* monoclinic (P21/c) HfO2 with Ba on 6.25% of the cation sites and compensating vacancies on 3.12% of the O sites, clamped to the polar phase's (111) plane at +2% biaxial strain, in its own lowest orientation, one quasi-random Hf30Ba2O62 cell: r²SCAN (remark: not checked against measurements; the monoclinic phase is strongly distorted) shortest pseudocubic lattice parameter 5.111 Å, intermediate pseudocubic lattice parameter 5.230 Å, longest cell edge in the pseudocubic setting 5.461 Å
* non-polar orthorhombic (Pbcn) HfO2 with N on 3.12% of the anion sites and compensating vacancies on 1.56% of the O sites, Hf$_{32}$O$_{61}$N$_2$ cell, energetically most favorable orientation of this phase when held to the polar phase's (111) plane at +2% equibiaxial strain: r²SCAN+rVV10 (remark: not checked against measurements) shortest pseudocubic lattice parameter 5.010 Å, intermediate pseudocubic lattice parameter 5.185 Å, longest cell edge in the pseudocubic setting 5.503 Å